Calculated properties

HSE06 predicts that an aluminum substitutional on yttrium in cubic Y₂O₃ (charge +1, spin 1/2, on the Y site with 6 O at a mean 2.28 Å, about C1 symmetry, nucleus: Y with 6 O at 2.23 to 2.40 Å, 2.34 Å from the atom with the most spin) (remark: the isotropic part lacks core polarization) has a ⁸⁹Y hyperfine A-tensor eigenvalue of smallest magnitude of 5.05 MHz, an yttrium-89 principal hyperfine coupling of intermediate magnitude of 5.37 MHz and an yttrium-89 principal hyperfine coupling of greatest magnitude of 5.68 MHz.